Computed values

When CoPtSi2 (cobalt platinum silicide) [Pmc21, No. 26] is calculated with PET-OMat-S (machine-learned potential), the compression modulus is 182 GPa. We ran LDA on CuAu-ordered AlInAs2 [P-4m2, No. 115] and found that its compression modulus is 68 GPa. When LaRu3GeSi [P-6c2, No. 188] is calculated with MACE-MPA-0 (machine-learned potential) (remark: doubtful), the compression modulus is 148 GPa. We ran MEAM (force field) on CoNiAl2 [P21] and found that its compression modulus is 142 GPa.